First-principles data

Task: estimate the SevenNet-0 (machine-learned potential) result for Mg4ZrAg5 [P4/mmm] (under biaxial strain of -0.5% in the (110) plane).
Answer: strain energy 0.236 meV per atom and mean in-plane stress (negative in compression) -0.402 GPa

Task: estimate the r2SCAN result for Ag4In4Se5S3 [P1] (under biaxial strain of -2% in the (001) plane).
Answer: strain energy 4.294 meV per atom and mean in-plane stress (negative in compression) -1.233 GPa

Q: What does r2SCAN give for Hg3Zn5S6Te2 [P3m1] (-0.5% uniaxial deformation along [0001])?
A: The strain energy is 0.169 meV per atom and the axial stress under uniaxial loading (tensile positive) is -0.453 GPa.

Q: What does SevenNet-0 (machine-learned potential) give for Y3CoAl3Si2 [P-62m] (shear strain of +1.5% between the [0001] and [1-100] directions)?
A: The strain energy is 0.486 meV per atom and the τ is 0.548 GPa.

Q: What does SevenNet-l3i5 (machine-learned potential) give for In3Ga4P4As3 [R3m] (under biaxial strain of -4.5% in the (0001) plane)?
A: The strain energy is 38.53 meV per atom and the mean in-plane stress (negative in compression) is -5.862 GPa.

Task: estimate the MACE-MPA-0+D3(BJ) (machine-learned potential) result for W2S2SeTe [P3m1] (-3% biaxial strain in the (0001) plane, other dimensions held).
Answer: strain energy 26.50 meV per atom and mean in-plane stress (negative in compression) -7.531 GPa

Q: What does PET-OMat-S+D3(BJ) (machine-learned potential) give for Ba3Sr5Ti8O24 [P4/mmm] (-1.5% biaxial strain in the (110) plane)?
A: The strain energy is 6.381 meV per atom and the mean in-plane stress (negative in compression) is -5.732 GPa.

Task: estimate the MACE-MPA-0+D3(BJ) (machine-learned potential) result for lithium hexahydridoplatinate(IV) [Fm-3m] (+1% uniaxial deformation along [110]).
Answer: strain energy 0.157 meV per atom and axial stress under uniaxial loading (tensile positive) 0.616 GPa